RPA@r2SCAN run on B2 strontium oxide finished: ΔHf = -2.6 eV atom⁻¹ [experiment: SrO (NaCl type, Fm-3m): formation enthalpy = -592 kJ/mol (298 K)]
HSE run on tetragonal SbTe [I4/mmm] finished: ΔHf = 0.1 eV atom⁻¹